crystal & space group & system & functional & remark & result \\
\hline
GaP & #216 & 30° Shockley partial dislocation, Burgers vector 1/6⟨112⟩, line along ⟨110⟩, glide plane (111), core structure: glide set, with its core atoms paired along the line, dipole array with cores 19 Å apart & DFT-r2SCAN & not checked against measurements & smallest bond angle in the phosphorus-core dislocation structure 90 °; maximum bond angle at the P core 126 °; minimum Voronoi atomic volume deviation from the bulk value in the P dislocation core -5.2 %; maximum Voronoi volumetric strain of an atom at the P core, relative to bulk 9.5 % \\
clean TiN(100) & - & reaction [C4H10O3P]* + Ru(chd)(CO)3 → [C4H10O3P]Ru(chd)(CO)2* + CO (Ru(chd)(CO)3 = tricarbonyl(1,3-cyclohexadiene)ruthenium) at a full inhibitor layer of butylphosphonic acid (bound by BuPO3H2 → PC4H10O3* + ½ H2; 5.6 per nm²), 1.78 nm² supercell, gas pressure 10 Pa & transition-state theory on rev-vdW-DF2//r²SCAN+rVV10 & not checked against measurements; from a constrained structure, not a true saddle; its electronic state is in doubt; the final products' energy is unknown; with estimated vibrations & log10 of the net turnover frequency in s⁻¹ at 150 °C, neglecting competing reactions -99.3; log10 of the net turnover frequency in s⁻¹ at 250 °C, neglecting competing reactions -80.9; log10 of the net turnover frequency in s⁻¹ at 350 °C, neglecting competing reactions -68.3 \\
TiO2 in the rutile structure with La on 1 of the Ti sites and F on 1 of the O sites in 8 formula units & - & most stable configuration found, cell and ions fully relaxed, P1 symmetry, ideal rutile axes (a ≤ b) & PBEsol on r²SCAN+rVV10 geometries & not checked against measurements; the rutile cell is partly reconstructed & average oxygen Born charge along a -2.61 e; ⟨Z*bb⟩ of O -2.60 e; average Born effective charge of O along the c axis -3.12 e; average fluorine Born charge along a -1.32 e; ⟨Z*bb⟩ of F -1.25 e; average Born effective charge of F along the c axis -2.23 e \\
cubic BAs & - & boron-site zinc, charge -1, atom: B with 4 As at 2.05 to 2.08 Å, 3.4 Å from the defect & PBEsol ΔSCF on r²SCAN geometries & such values missed their lab check, which had only other elements & B 1s binding energy shift with respect to the pristine bulk -0.42 eV \\
CH3CCHC(C)O* → CH3CCHCC* + O* on Mo(321) & - & - & r²SCAN+rVV10//rev-vdW-DF2 & the same calculation in rev-vdW-DF2 missed its lab check & Ea from the adsorbed reactant 0.66 eV \\
amorphous In-Ga-Zn oxide (In:Ga:Zn = 2:2:1) & - & O atom (bonded to 2 In and 1 Ga; to 2 In, 1 Ga and 1 Zn without the defect; 3.74 Å from the defect) at interstitial H (charge +1; as a hydroxyl; nearest metals Ga at 2.3 Å, Ga at 2.4 Å, Ga at 2.6 Å, Zn at 2.7 Å and In at 2.7 Å) & DFT-r2SCAN & not checked against measurements; a learned potential made the glass; without the cell's charged background, about 0.2 eV higher per unit of positive charge; with the core hole its sign may differ & O 1s XPS binding energy shift (initial-state approximation) referenced to the mean of all O sites in the defect-free film 0.00 eV; O 1s BE shift (initial state only, same atom, defective minus pristine) -0.03 eV \\
Al2SiO5 in the amorphous state & - & reaction Al-O + H2O → Al-OH + H-O of one molecule with one Al-O bond, single reaction site picked for a low TS: breaking bond 1.92 Å, first shell of attacked Al 5 O, first shell of leaving O 3 Al, angles to the bond at leaving atom 124° and 127° & rev-vdW-DF2 on r²SCAN+rVV10 geometries & the same calculation in r2SCAN+rVV10 missed its lab check on reaction energies; a learned potential made the glass; other bonds change too; the search is unsure in glasses with a metal & product-state energy with the free molecule plus empty glass as the zero of energy (negative = more stable) -1.21 eV \\
Si–O bond cleavage in SiH3–OSiH3 (hydrogen silsesquioxane cluster model) by HF with H3O⁺ in aqueous solution & - & 3 extra explicit H2O, [preassociated etchant] = 1 M, associative mechanism & ωB97M-V/C-PCM//B3LYP-D4 & this method missed its lab check & reactant-complex free energy at 25 °C, referenced to the free reactants 39.9 kJ/mol; free-energy difference at 25 °C (first intermediate, an adduct, minus separated reactants) 65.8 kJ/mol; free energy of intermediate 2 (an adduct) with respect to the isolated reactants at 25 °C 27.6 kJ/mol; G(product complex) − G(separated reactants) at 25 °C 18.4 kJ/mol \\
aqueous Si-Ge scission with HF2⁻ as the etching species (SiHF2-GeH3 cluster for SiGe) & - & 3 additional explicit water molecules, 1 M etchant, associative mechanism & ωB97M-V/C-PCM//B3LYP-D4 & this method missed its lab check & reactant-complex free energy at 25 °C, referenced to the free reactants 29.9 kJ/mol; free-energy difference at 25 °C (first intermediate, an adduct, minus separated reactants) -2.8 kJ/mol; Gibbs free energy ΔG at 25 °C of the second transition state, in which the Si–F bond forms and hydrogen is transferred, referenced to infinitely separated reactants 26.0 kJ/mol; free energy of intermediate 2 (an adduct) with respect to the isolated reactants at 25 °C 26.4 kJ/mol; ΔG‡ for Si-Ge bond cleavage via TS3 measured from the separated reactants at 25 °C 39.7 kJ/mol; ΔG(INT3) vs. separated reactants (bond broken, new group on the center, 25 °C) -6.5 kJ/mol \\
Er-doped polar orthorhombic Hf0.5Zr0.5O2 (Pca2₁) with Er on 6.25% of cation sites and charge-compensating vacancies on 1.56% of O sites & - & zero pressure, single Hf15Zr15Er2O63 SQS realization, lowest switching path found with all atoms free to move independently, 32 f.u. & r²SCAN+rVV10 & not checked against measurements & polarization reversal barrier 40.7 meV per formula unit \\
MoO(NH2)Cl4(ad) → MoO(NH)Cl4(ad) + H(ad) on β-Mo2N(001) (Mo/N-terminated) & - & - & optB88-vdW//rev-vdW-DF2 & this method puts whole depositions too far uphill & ΔrE for separately adsorbed species 0.21 eV \\
the gas-phase dissociative electron attachment e⁻ + InMe2(CH2tBu) → InMe(CH2tBu) + CH3⁻ & - & - & ωB97M-V//ωB97X-D3(BJ) & not checked against measurements & 0 K thermochemical threshold energy 2.70 eV \\